According to MACE-MPA-0 (machine-learned potential), Zn4CdMgS6 (R3m, No. 160) (-0.5% equibiaxial strain in (11-20)) has a mean atomic volume of 21.5 A^3/atom.

At the r²SCAN level, ZrGa2BaO6 (P4/mmm, No. 123) shows a mean atomic volume of 11.4 A^3/atom.

According to LDA, SnNiAg2 (Pm, No. 6) (+1.5% equibiaxial strain in (001)) has a calculated energy band gap of 0.00 eV.

At the GGA-PBE level, NiPtFe2 (P2/m, No. 10) shows a total magnetic moment per atom of 1.60 Bohr magnetons per atom.

According to GGA-PBE, TaVSe5 (Pm) (at 4 GPa) has a calculated energy band gap of 0.00 eV.

At the GFN1-xTB (tight binding) level, In4As3P (P-43m, No. 215) ((001) biaxial strain, ε_∥ = +2.4%, ε_⊥ = 0) shows a lowest optical phonon frequency at Γ (imaginary shown as negative) of 36.32 1/cm.

At the mBJ level, NbAlSr2O6 (P4/mmm, No. 123) (remark: doubtful) shows a CBM effective mass of 0.51 m0.

At the GGA-PBEsol level, GeO2 (C2, No. 5) (remark: doubtful) shows a mean distance to the closest neighbouring atom of 1.766 Å and a mean distance d_avg of the 4 nearest atoms from the Ge site of 1.771 Å.

At the HSE level, 2H-SnS2 (P-3m1) (+0.5% uniaxial strain along [1-100]) shows a calculated energy band gap of 1.86 eV. In the lab, unstrained SnS2 (berndtite, P-3m1) shows a band gap of 2.1 eV.

At the PET-OMAD-S (machine-learned potential) level, Ni12Lu2P7 (P-6, No. 174) (+4.5% equibiaxial strain in (0001)) shows an energy relative to the unstrained structure of 34.08 meV/atom and an average of the two in-plane principal stresses (tension taken as positive) of 9.588 GPa.

According to GGA-PBEsol, Si7C4Ge3 (Imm2, No. 44) (-1.5% equibiaxial strain in (001)) has a density of electronic states g(E) within roughly 0.4 eV on either side of the Fermi level of 0.158 states/eV per atom, an energy relative to the unstrained structure of 4.450 meV/atom and an average of the two in-plane principal stresses (tension taken as positive) of -3.463 GPa.

At the GGA-PBE level, Ni3CoSi8 (P4/mmm, No. 123) (remark: doubtful: it includes the strain energy of another functional's geometry) shows a formation enthalpy of -0.38 eV per atom.